Simulation summary

monoclinic Ga1 In1 O4 Zn1 in P2/m, Si–vacancy defect pair (SiGa–VO), with its cations ordered, on the O site with 2 Ga + 2 Zn neighbours at a mean 1.99 Å, net spin 1 μB at charge +2 and 0 μB at charge +1, in a metastable form at charge +2 by DD-r²SCAN (remark: one charge is never the lowest (negative U); the pair isn't bound at some charges) -> transition level ε(2+/+) measured from the VBM 2.35 eV, transition level ε(2+/+) measured down from the CBM 1.73 eV
Pb on Sn's site in free-standing monolayer 1T-SnS2 by r²SCAN+rVV10 with spin–orbit coupling (remark: such values missed their lab check) -> transition level ε(2+/0) measured from the VBM -0.32 eV, transition level ε(2+/0) measured down from the CBM 2.27 eV, vacuum-referenced (+2/0) charge transition level -7.43 eV
As1 Ga1, Hf substituting for Ga (HfGa), net spin 0 μB at charge +1 and 1 μB at charge 0 by HISS (remark: this method missed its lab check) -> transition level ε(+/0) measured from the VBM 1.42 eV, donor ionization energy (+/0) 0.29 eV
interstitial Ag in amorphous Na$_{2}$Si$_{2}$O$_{5}$, mean over cells' lowest sites by r²SCAN+rVV10 on r²SCAN geometries (remark: not checked against measurements; a learned potential made the glass; inside a band) -> transition level ε(2+/+) measured from the VBM -0.26 eV
Zn on Sn's site in free-standing monolayer SnS (puckered) by r²SCAN+rVV10 with spin–orbit coupling (remark: depends on the cell's size; one charge is never the lowest in HSE06 (negative U); an unsure charge correction; such values missed their lab check) -> transition level ε(2+/+) measured from the VBM -0.10 eV, transition level ε(2+/+) measured down from the CBM 1.89 eV, vacuum-referenced (+2/+1) charge transition level -5.06 eV
substitutional Mn on the Zr site in freestanding 1T-ZrS$_{2}$ monolayer by r²SCAN+rVV10 with spin–orbit coupling (remark: one charge is never the lowest in HSE06 (negative U); such values missed their lab check) -> transition level ε(2+/+) measured from the VBM 0.28 eV, transition level ε(2+/+) measured down from the CBM 1.22 eV, vacuum-referenced (+2/+1) charge transition level -6.48 eV, transition level ε(+/0) measured from the VBM -0.88 eV, donor ionization energy (+/0) 2.38 eV, vacuum-referenced (+1/0) charge transition level -7.64 eV
Si, W in an interstitial position (W$_\text{i}$), net spin 1 μB at charge +1 and 0 μB at charge 0 by r²SCAN (remark: this method missed its lab check) -> transition level ε(+/0) measured from the VBM 0.12 eV, donor ionization energy (+/0) 0.65 eV; vs experiment: Si (Fd-3m): defect level above the valence band 0.4 eV (for W, donor, probably interstitial)
oxygen interstitial defect in a-Ga-Zn-O, Ga/Zn = 2/1, at a site where it rests at charge 0 as a peroxide ion, with O bonded to Ga at 1.86 Å, Ga at 1.92 Å, and O bonded to Ga at 2.04 Å, Zn at 2.11 Å by r²SCAN (remark: a learned potential made the glass; not checked against measurements, and a related check on crystals missed; one site in one model) -> transition level ε(0/2−) measured from the VBM 0.00 eV
substitutional N on the O site in amorphous Ga-Zn-O (Ga:Zn = 1:1), at an O site originally bonded to Ga at 1.88 Å, Ga at 1.88 Å, Ga at 1.97 Å by HSE06 (remark: a learned potential made the glass; not checked against measurements, and a related check on crystals missed; one site in one model) -> transition level ε(+/−) measured from the VBM 1.60 eV
C in Fd-3m, Tc on C's site, in its lowest form at each charge by DD-r²SCAN -> transition level ε(+/0) measured from the VBM 1.41 eV, dε(+1/0)/dP, referenced to the VBM -1 meV/GPa, linear pressure coefficient of E$_{CBM}$ − ε(+1/0) 6 meV/GPa
B-Ta2O5 in C2/c, Zr on Ta's site by DD-RSH-CAM (remark: less sure for a partly filled d or f shell; a charge may not be stable; this method missed its lab check) -> transition level ε(+/0) measured from the VBM 1.58 eV, donor ionization energy (+/0) 4.08 eV, acceptor ionization energy (0/−) 1.69 eV, transition level ε(0/−) measured down from the CBM 3.96 eV
Ti_Se defect in a free-standing 2H-WSe$_{2}$ monolayer by r²SCAN+rVV10 (remark: such values missed their lab check) -> transition level ε(+/0) measured from the VBM 0.05 eV, donor ionization energy (+/0) 1.66 eV, vacuum-referenced (+1/0) charge transition level -5.30 eV, acceptor ionization energy (0/−) 1.87 eV, transition level ε(0/−) measured down from the CBM -0.17 eV, vacuum-referenced (0/-1) charge transition level -3.47 eV
HfZrO4 in Pc, Mg on Hf's site next to N on O's site, an ordered alloy, in its lowest form at each charge by DD-r²SCAN (remark: not checked against measurements) -> transition level ε(3+/2+) measured from the VBM 1.51 eV, dε(+3/+2)/dP, referenced to the VBM -22 meV/GPa, linear pressure coefficient of E$_{CBM}$ − ε(+3/+2) 35 meV/GPa
monoclinic As$_{2}$Te$_{3}$, Cr substituting for As (CrAs), on the 4i site with 6 Te neighbours at a mean 2.87 Å by DD-RSH-CAM (remark: spin-orbit coupling matters here, and is left out; less sure for a partly filled d or f shell; a charge may not be stable; this method missed its lab check) -> acceptor ionization energy (0/−) 0.54 eV, transition level ε(0/−) measured down from the CBM 0.07 eV
vacancy of N in free-standing monolayer ZrNCl (β) by r²SCAN+rVV10 with spin–orbit coupling (remark: such values missed their lab check) -> transition level ε(2+/+) measured from the VBM 0.30 eV, transition level ε(2+/+) measured down from the CBM 1.89 eV, vacuum-referenced (+2/+1) charge transition level -6.64 eV
wurtzite BeO in P63mc, interstitial Zn by r²SCAN with HSE06 band edges (remark: a lower state may be missing; the host's gap may be too narrow) -> transition level ε(0/2−) measured from the VBM 8.40 eV, transition level ε(0/2−) measured down from the CBM 1.17 eV
monoclinic ordered Ga$_{0.125}$Al$_{0.875}$N in Cm, W substituting for Ga (WGa), an ordered alloy by r²SCAN with HSE06 band edges (remark: spin-orbit coupling matters here, and is left out; less sure for a partly filled d or f shell; a charge may not be stable; the host's gap may be too narrow) -> transition level ε(−/2−) measured from the VBM 5.02 eV, transition level ε(−/2−) measured down from the CBM 0.21 eV
an extra Ru atom in amorphous Nb2O5, mean over cells' lowest sites by r²SCAN (remark: not checked against measurements; a learned potential made the glass; charge or spin leaves the guest in some cells; an electronic state is unsure) -> transition level ε(2+/+) measured from the VBM 2.38 eV
β-Ga$_{2}$O$_{3}$ in C2/m, As substituting for O (AsO), on the O site with 3 Ga neighbours at a mean 1.91 Å, net spin 0 μB at charge +1 and 1 μB at charge 0, in a metastable form at charge +1 by DD-r²SCAN (remark: one charge is never the lowest (negative U)) -> transition level ε(+/0) measured from the VBM 3.46 eV, donor ionization energy (+/0) 2.08 eV
ferroelectric LiNbO3 in R3c, interstitial W by G0W0@r²SCAN + r²SCAN relaxation energies (remark: a lower state may be missing; spin-orbit coupling matters here, and is left out; less sure for a partly filled d or f shell; the host's gap is unsure; the guest may have taken a host atom's site; not converged with the cell's size; not checked against measurements) -> transition level ε(2+/0) measured from the VBM 4.17 eV
baddeleyite-type HfO$_{2}$, Ta substituting for Hf (TaHf) by G0W0@r²SCAN + r²SCAN relaxation energies (remark: spin-orbit coupling matters here, and is left out; less sure for a partly filled d or f shell; the host's gap may be too narrow; not converged with the cell's size; not checked against measurements) -> transition level ε(+/0) measured from the VBM 4.66 eV
substitutional Bi on the S site in freestanding 1T-HfS$_{2}$ monolayer by rev-vdW-DF2 (remark: such values missed their lab check) -> transition level ε(2+/+) measured from the VBM 0.26 eV, transition level ε(2+/+) measured down from the CBM 0.96 eV, vacuum-referenced (+2/+1) charge transition level -6.26 eV, transition level ε(+/0) measured from the VBM 0.77 eV, donor ionization energy (+/0) 0.45 eV, vacuum-referenced (+1/0) charge transition level -5.74 eV
antimony atom replacing gallium in a free-standing GaTe monolayer by r²SCAN+rVV10 with spin–orbit coupling (remark: such values missed their lab check) -> transition level ε(2+/+) measured from the VBM -0.35 eV, transition level ε(2+/+) measured down from the CBM 2.06 eV, vacuum-referenced (+2/+1) charge transition level -5.76 eV, transition level ε(+/0) measured from the VBM 0.29 eV, donor ionization energy (+/0) 1.42 eV, vacuum-referenced (+1/0) charge transition level -5.12 eV
Bi on W's site in free-standing monolayer 2H-WS2 by HSE06 (remark: such values missed their lab check) -> transition level ε(−/2−) measured from the VBM 2.48 eV, transition level ε(−/2−) measured down from the CBM -0.12 eV, vacuum-referenced (-1/-2) charge transition level -3.63 eV
ferroelectric LiTaO$_{3}$, N substituting for O (NO) by DD-RSH-CAM (remark: an unsure finite-size correction; this method missed its lab check) -> transition level ε(5+/4+) measured from the VBM 2.46 eV, transition level ε(5+/4+) measured down from the CBM 4.16 eV
cubic In$_{2}$O$_{3}$, W substituting for In (WIn), on the 24d site with 6 O neighbours at a mean 2.19 Å by DD-RSH-CAM (remark: a lower state may be missing; spin-orbit coupling matters here, and is left out; less sure for a partly filled d or f shell; the host's gap may be too wide) -> transition level ε(3+/2+) measured from the VBM 3.14 eV, transition level ε(3+/2+) measured down from the CBM 0.53 eV
Ga1 N1, As substituting for N (AsN), in its lowest form at each charge by DD-r²SCAN (remark: not checked against measurements) -> transition level ε(+/0) measured from the VBM 0.65 eV, dε(+1/0)/dP, referenced to the VBM 1 meV/GPa, linear pressure coefficient of E$_{CBM}$ − ε(+1/0) 37 meV/GPa; vs experiment: Ga1 N1 (P63mc): defect level above the valence band 0.6 eV (for As, donor-like state, approximate value)
alpha-quartz SiO$_{2}$, P–O defect pair (P$_\text{Si}$–O$_\text{i}$), in its lowest form at each charge by DD-r²SCAN (remark: not checked against measurements) -> acceptor ionization energy (0/−) 5.06 eV, dε(0/-1)/dP, referenced to the VBM 79 meV/GPa, linear pressure coefficient of E$_{CBM}$ − ε(0/-1) 50 meV/GPa
monoclinic As$_{2}$Se$_{3}$ in P2$_{1}$/c, In substituting for As (InAs), on the 4e site with 3 Se neighbours at a mean 2.42 Å by r²SCAN+rVV10 with HSE06 band edges (remark: a lower state may be missing; a charge may not be stable) -> acceptor ionization energy (0/−) 1.73 eV, transition level ε(0/−) measured down from the CBM 0.26 eV
sapphire (Al$_{2}$O$_{3}$), As substituting for Al (AsAl), in its lowest form at each charge by HSE06 (remark: not checked against measurements) -> acceptor ionization energy (0/−) 6.08 eV, dε(0/-1)/dP, referenced to the VBM 22 meV/GPa, linear pressure coefficient of E$_{CBM}$ − ε(0/-1) 29 meV/GPa
YAG (Y$_{3}$Al$_{5}$O$_{12}$), Mg substituting for Al (MgAl), on the 16a site with 6 O neighbours at a mean 1.92 Å by HSE06 (remark: the host's gap may be too narrow; not checked against measurements) -> transition level ε(+/−) measured from the VBM 0.78 eV, transition level ε(+/−) measured down from the CBM 5.51 eV
Mg1 O1, vanadium substituting for Mg by HSE06 (remark: less sure for a partly filled d or f shell; the host's gap may be too narrow; this method missed its lab check) -> transition level ε(3+/2+) measured from the VBM 0.45 eV, transition level ε(3+/2+) measured down from the CBM 6.09 eV, transition level ε(2+/+) measured from the VBM 1.79 eV, transition level ε(2+/+) measured down from the CBM 4.75 eV, transition level ε(+/0) measured from the VBM 3.69 eV, donor ionization energy (+/0) 2.85 eV